According to r²SCAN+rVV10 with HSE06 band edges, the Re_Mo defect in ordered W₀.₅Mo₀.₅Se₂ in P6̄m2, no. 187 (under the most favorable growth conditions for the defect) has a ΔE_f(q = +1) with the Fermi energy at the VBM of 0.03 eV, a ΔE_f(q = 0) with the Fermi energy at the VBM of 0.94 eV and a ΔE_f(q = -1) with the Fermi energy at the VBM of 2.71 eV. According to HSE06, the (101̄0) face of Sr₄Ta₂O₉ in P6₃/m, no. 176 (top layer 2 Sr (out of Sr₂Ta₂), then 2 O, O, O, 2 Ta (out of Sr₂Ta₂) and 2 O, from the bulk band edges) has an E_vac − E_VBM of 5.03 eV. At the r²SCAN with HSE06 band edges level, P vacancy in CdP2 in I4122 (in the growth that favours it most) (remark: further charges may be stable) shows a ΔE_f(q = +1) with the Fermi energy at the VBM of 0.73 eV and a ΔE_f(q = -1) with the Fermi energy at the VBM of 3.26 eV. According to HSE06, the (010) face of Sr₂GdRuO₆ in P2₁/c, no. 14 (top layer O, then O and Sr, from the bulk band edges) has an E_vac − E_VBM of 6.42 eV. At the HSE06 level, the (31-1) surface of Ag2TiO3 in C2/c (ending in half a plane of O over half a plane of O and Ag, from the bulk band edges) shows an electron affinity of 4.28 eV. According to r²SCAN with HSE06 band edges, the C_O defect in sodium ditellurite in C2/c, no. 15 (8f site at (0.15, 0.5, 0.25)) (remark: further charges may be stable) has a (4+/3+) thermodynamic transition level above the valence band edge of 0.07 eV, a (4+/3+) thermodynamic transition level below the conduction band edge of 4.02 eV, a (3+/2+) thermodynamic transition level above the valence band edge of 0.39 eV, a (3+/2+) thermodynamic transition level below the conduction band edge of 3.70 eV, a (2+/0) thermodynamic transition level above the valence band edge of 2.63 eV and a (2+/0) thermodynamic transition level below the conduction band edge of 1.46 eV. According to r²SCAN with HSE06 band edges, the N_O defect in Mg₄Sb₂O₉ in P3̄c1, no. 165 (Wyckoff 6f, x = 0.29, y = 0, z = 0.25) has a ZPL position for hole capture by a center of charge -1 of 2.60 eV, a relaxation energy E_rel (hole capture, initial charge -1) of 1.04 eV, an average phonon energy for hole capture in charge state -1 of 61 meV, a lower bound on the HR factor for hole capture at charge -1 of 17.1, a classical nonradiative hole-trapping barrier (defect charge -1 before capture) of 0.58 eV and a luminescence band maximum for radiative capture of a hole by the defect with charge -1 of 1.56 eV. At the r²SCAN+rVV10 with HSE06 band edges level, the Hᵢ defect in SrIn₂P₂ in P6₃/mmc, no. 194 (under the most favorable growth conditions for the defect) (remark: further charges may be stable) shows a ΔE_f(q = +1) with the Fermi energy at the VBM of 1.37 eV and a ΔE_f(q = -1) with the Fermi energy at the VBM of 2.01 eV.